Computed values

PBE+D3(BJ) run on TaAsCl (No. 160), 2D slab, number of layers: 1 finished: cleavage energy Ecl = 0.54 J/m2
DFT-LDA run on 1T-titanium(IV) selenide, 2D slab, 2 ML finished: cleavage energy Ecl = 0.31 J/m2
PBE+D3(BJ) run on Bi4SSe5 (Pm), sheet, 1 layer finished: cleavage energy Ecl = 0.39 J/m2
MACE-MPA-0+D3(BJ) (machine-learned potential) run on CdI2-type magnesium diiodide, 2D slab, number of layers: 1 finished: cleavage energy Ecl = 0.20 J/m2
PBE+D3(BJ) run on CdCl2-type nickelous iodide, 2D slab, number of layers: 1 (remark: not the ground state) finished: cleavage energy Ecl = 0.28 J/m2
PBE+D3(BJ) run on Sn3S5Se (R3), sheet, 3 layers finished: cleavage energy Ecl = 0.35 J/m2
MACE-MPA-0+D3(BJ) (machine-learned potential) run on Hf2ZrS6 (No. 12), 2D slab, 2 ML finished: cleavage energy Ecl = 0.39 J/m2
DFT-LDA run on O1-nickel(IV) oxide, 2D slab, number of layers: 1 finished: cleavage energy Ecl = 0.40 J/m2